Simulation summary

We ran r2SCAN on ScHf2Pt3 in Pmmn and found that its density of states at the Fermi energy including spin-orbit interaction is 0.50 per eV per atom and its cohesion energy calculated with SO coupling is 6.38 eV atom⁻¹.
When Sr₃Ga₂SnSi in Imm2 is calculated with r2SCAN, the density of states at the Fermi energy including spin-orbit interaction is 0.28 per eV per atom.
When Cr₂IrB₂ in Cmcm is calculated with r2SCAN, the density of states at the Fermi energy including spin-orbit interaction is 0.40 per eV per atom and the cohesion energy calculated with SO coupling is 5.52 eV atom⁻¹.
When Ta₂Co₂Zn in P4/mbm is calculated with r2SCAN, the density of states at the Fermi energy including spin-orbit interaction is 0.36 per eV per atom and the cohesion energy calculated with SO coupling is 5.25 eV atom⁻¹.
When TiTaMoCo in F4̄3m is calculated with r2SCAN, the density of states at the Fermi energy including spin-orbit interaction is 0.36 per eV per atom.
When Sc₆IrSe₂ in P6̄2m is calculated with r2SCAN, the density of states at the Fermi energy including spin-orbit interaction is 0.94 per eV per atom.
When MgHf₂P₃ in P3̄m1 is calculated with r2SCAN, the density of states at the Fermi energy including spin-orbit interaction is 0.20 per eV per atom and the cohesion energy calculated with SO coupling is 5.18 eV atom⁻¹.
We ran r2SCAN on BaSc₂Pt₉ in R3̄m and found that its density of states at the Fermi energy including spin-orbit interaction is 0.75 per eV per atom.
When Ti₂Ta₂Pt in I4/mmm is calculated with r2SCAN, the density of states at the Fermi energy including spin-orbit interaction is 0.79 per eV per atom and the cohesion energy calculated with SO coupling is 6.35 eV atom⁻¹.
We ran r2SCAN on Pt12Zn3Ge in P4/mmm and found that its density of states at the Fermi energy including spin-orbit interaction is 0.88 per eV per atom.
We ran r2SCAN on BaIrGa₃ in Imma and found that its density of states at the Fermi energy including spin-orbit interaction is 0.26 per eV per atom.
When NbIr₂ in I4₁/amd is calculated with r2SCAN, the density of states at the Fermi energy including spin-orbit interaction is 0.52 per eV per atom and the cohesion energy calculated with SO coupling is 7.01 eV atom⁻¹.
When Sc₃SbS in C2/c is calculated with r2SCAN, the density of states at the Fermi energy including spin-orbit interaction is 0.72 per eV per atom.
When Ru₃Rh₃Pt in P6₃/m is calculated with r2SCAN, the density of states at the Fermi energy including spin-orbit interaction is 1.19 per eV per atom and the cohesion energy calculated with SO coupling is 5.58 eV atom⁻¹.
When Cu₃Co₃Te₈ in R3̄m is calculated with r2SCAN, the density of states at the Fermi energy including spin-orbit interaction is 0.40 per eV per atom.
When TaSeS in R3m is calculated with r²SCAN+rVV10, the density of states at the Fermi energy including spin-orbit interaction is 0.56 per eV per atom.